According to r2SCAN, Rb4BaOF4 in I4/m has a V/N of 32.2 Å³/atom.
According to r2SCAN, CaBi4O9 in P2/c has a V/N of 14.7 Å³/atom.
At the r2SCAN level, NaCdSbS3 in C2/c shows a V/N of 23.6 Å³/atom.
At the r2SCAN level, hexagonal MoOs3 in P63/mmc shows a V/N of 14.4 Å³/atom.